First-principles data

substitutional B on the Al site at the 180° domain wall lying in the (10-10) plane of wurtzite AlN, zigzag inversion domain boundary (IDB*), charge state q = 0, one defect per 185 Å² of wall by r²SCAN+rVV10 -> minimum bond length at B in the minimum-energy configuration at the domain wall 1.65 angstrom, q_Bader(B) at the most stable domain-wall site 2.19 e, shortest B bond length in the preferred domain 1.66 angstrom, B Bader charge in the more stable domain 2.18 e